First-principles data

optPBE-vdW run on LaYPdCu in F-43m, (110)-oriented surface, 10.0 Å film finished: work function = 3.11 eV
HSE12s run on SrCa3Ge2 in Pmc21, (010) surface, 9.0 Å film finished: calculated band gap = 0.32 eV
HSE06 run on Pd2Cu in I4/mmm, (110)-oriented surface, 9.6 Å film finished: calculated band gap = 0.00 eV
r2SCAN run on Ca2GeS4 in Fddd, (001)-oriented surface, 11.3 Å film finished: ionization potential = 6.35 eV